Simulation summary

Bi₂HfO₆Sr (R3), neutral Liᵢ center, supercell of 30 atoms; DFT-PBEsol; cell spin magnetic moment: 1.001 Bohr magnetons; largest local magnetic moment (spin contribution): 0.356 Bohr magnetons
FH₃K₄ (I4/mmm), neutral Va_H center (site 2 of 2), supercell of 32 atoms; mBJ; cell spin magnetic moment: 1 Bohr magnetons; largest local magnetic moment (spin contribution): 0.006 Bohr magnetons
CaF₄H₂ (Fddd), neutral Va_F center, supercell of 28 atoms; MS0; cell spin magnetic moment: 1 Bohr magnetons; largest local magnetic moment (spin contribution): 0.339 Bohr magnetons
double perovskite La₂LiMoO₆, neutral Va_La center, supercell of 40 atoms; DFT-PBEsol; cell spin magnetic moment: 0.982 Bohr magnetons; largest local magnetic moment (spin contribution): 0.300 Bohr magnetons
Rb2HgC4N4 (I41/amd), neutral C-on-N antisite, 44-atom cell; r²SCAN+rVV10; cell spin magnetic moment: 1 Bohr magnetons; largest local magnetic moment (spin contribution): 0.209 Bohr magnetons
Mg5VO6 (C2/m), N substituting for O (site 2 of 2), 1 in 18; r²SCAN+D3(BJ); cell spin magnetic moment: 8 Bohr magnetons; largest local magnetic moment (spin contribution): 2.351 Bohr magnetons
Al₅InP₃Sb₃ (P3m1), neutral Va_P center (site 1 of 3), supercell of 48 atoms; vdW-DF-cx (remark: doubtful); cell spin magnetic moment: 0.240 Bohr magnetons; largest local magnetic moment (spin contribution): 0.015 Bohr magnetons
Ga2B3N5 (Cm), neutral Ga vacancy (site 2 of 2), 30-atom cell; PBEsol+SOC (remark: doubtful: the moment doesn't fit the electron count, so bands are partly filled on this k-mesh); cell spin magnetic moment: 1.416 Bohr magnetons; largest local magnetic moment (spin contribution): 0.395 Bohr magnetons; maximum absolute site-resolved orbital moment m_orb: 0.000 Bohr magnetons
Pb3ZrTi2O9 (Pm), N substituting for O (site 8 of 9), 5.56% N; DFT-PBEsol; cell spin magnetic moment: 0.915 Bohr magnetons; largest local magnetic moment (spin contribution): 0.357 Bohr magnetons
BGe₅N₈ (P1), two solute atoms far from each other; DFT-r2SCAN (remark: doubtful: the moment doesn't fit the electron count, so bands are partly filled on this k-mesh); cell spin magnetic moment: 1.5 Bohr magnetons; largest local magnetic moment (spin contribution): 0.472 Bohr magnetons
L12 Pd3Sn (Pm-3m), Au substituting for Sn, 12.5% Au; DFT-HSE06 (remark: doubtful); cell spin magnetic moment: 0.500 Bohr magnetons; largest local magnetic moment (spin contribution): 0.047 Bohr magnetons
delafossite CuLaO₂, Eu_La center, 12.5% Eu-doped; DFT-PBEsol; cell spin magnetic moment: 6 Bohr magnetons; largest local magnetic moment (spin contribution): 6.178 Bohr magnetons
MnGa4Al (I4/mcm), neutral O interstitial, 24-atom cell; DFT-HSE06 (remark: doubtful); cell spin magnetic moment: 9.646 Bohr magnetons
OSb₂Sr₂Zn₂ (P6₃/mmc), neutral Srᵢ center, supercell of 42 atoms; DFT-HSE06 (remark: doubtful); cell spin magnetic moment: 0.000 Bohr magnetons
layered LiNbO₂, Ce_Nb center, on 1 of 8 sublattice sites; DFT-r2SCAN (remark: doubtful: the moment doesn't fit the electron count, so bands are partly filled on this k-mesh); cell spin magnetic moment: 0.874 Bohr magnetons; largest local magnetic moment (spin contribution): 0.160 Bohr magnetons
Br₃INa (P1̄), S_Br center (3-fold site), on 1 of 18 sublattice sites; DFT-PBEsol; cell spin magnetic moment: 1 Bohr magnetons; largest local magnetic moment (spin contribution): 0.390 Bohr magnetons
Ba₄GaO₈Ta (Cmmm), Rb_Ba center (site 1 of 2), 12.5% Rb-doped; DFT-PBEsol; cell spin magnetic moment: 1 Bohr magnetons; largest local magnetic moment (spin contribution): 0.200 Bohr magnetons
beta-N₄Si₃, Mn_Si center, on 1 of 18 sublattice sites; DFT-PBEsol; cell spin magnetic moment: 3 Bohr magnetons; largest local magnetic moment (spin contribution): 2.290 Bohr magnetons
zinc blende BP, Te_B center, on 1 of 27 sublattice sites; r²SCAN-L (remark: doubtful: the moment doesn't fit the electron count, so bands are partly filled on this k-mesh); cell spin magnetic moment: 0.777 Bohr magnetons; largest local magnetic moment (spin contribution): 0.081 Bohr magnetons
antifluorite Mg2Ge (Fm-3m), Au substituting for Mg, 1 in 16; DFT-PBEsol (remark: doubtful: the moment doesn't fit the electron count, so bands are partly filled on this k-mesh); cell spin magnetic moment: 0.757 Bohr magnetons; largest local magnetic moment (spin contribution): 0.062 Bohr magnetons
OSiY (R3̄m), neutral Va_Si center, supercell of 24 atoms; MS2 (remark: doubtful); cell spin magnetic moment: 0.201 Bohr magnetons; largest local magnetic moment (spin contribution): 0.011 Bohr magnetons
Ca7CuPt2O12 (C2), H substituting for O (site 3 of 6), 1 in 24; DFT-PBEsol; cell spin magnetic moment: 1 Bohr magnetons; largest local magnetic moment (spin contribution): 0.438 Bohr magnetons
B₂CoO₄ (C2/c), Ga_Co center, 12.5% Ga-doped; DFT-PBEsol (remark: not the ground state); cell spin magnetic moment: 20 Bohr magnetons; largest local magnetic moment (spin contribution): 2.517 Bohr magnetons
Al₅GaN₈Sc₂ (Cm), neutral Va_Al center (site 4 of 4), supercell of 64 atoms; r²SCAN+D3(BJ); cell spin magnetic moment: 3 Bohr magnetons; largest local magnetic moment (spin contribution): 0.621 Bohr magnetons
Cd₂Mg₂S₃Te (P3m1), P_Te center, on 1 of 4 sublattice sites; DFT-PBEsol (remark: doubtful: the moment doesn't fit the electron count, so bands are partly filled on this k-mesh); cell spin magnetic moment: 0.556 Bohr magnetons; largest local magnetic moment (spin contribution): 0.128 Bohr magnetons
CaO₂ (C2/c), Na_Ca center, on 1 of 18 sublattice sites; r²SCAN+D4; cell spin magnetic moment: 1 Bohr magnetons; largest local magnetic moment (spin contribution): 0.099 Bohr magnetons
CuP2O4H4 (P21/c), Si substituting for P, 25% Si; r²SCAN+D3(BJ); cell spin magnetic moment: 1 Bohr magnetons; largest local magnetic moment (spin contribution): 0.737 Bohr magnetons
Al₅As₄Ga₃P₄ (R3m), neutral Va_As center (next to 1 Al and 3 Ga), supercell of 48 atoms; DFT-PBEsol (remark: doubtful: the moment doesn't fit the electron count, so bands are partly filled on this k-mesh); cell spin magnetic moment: 0.500 Bohr magnetons; largest local magnetic moment (spin contribution): 0.052 Bohr magnetons
N₂W (Fd3̄m), vanadium dopant on a W site, 12.5% V-doped; DFT-HSE06 (remark: doubtful); cell spin magnetic moment: 1 Bohr magnetons
wolframite-type O₄ScTa, vanadium dopant on a Sc site, on 1 of 4 sublattice sites; DFT-PBEsol; cell spin magnetic moment: 2 Bohr magnetons; largest local magnetic moment (spin contribution): 1.548 Bohr magnetons
Co₆Ge₅Mn₆W (P6̄2m), two solute atoms far from each other; AM05 (remark: doubtful: the cell, or its vacuum, may be too small for this result); cell spin magnetic moment: 29.25 Bohr magnetons
Al₃As₅Ga₂ (Cm), neutral Va_As center (site 3 of 5), supercell of 30 atoms; r²SCAN+rVV10; cell spin magnetic moment: 1 Bohr magnetons; largest local magnetic moment (spin contribution): 0.130 Bohr magnetons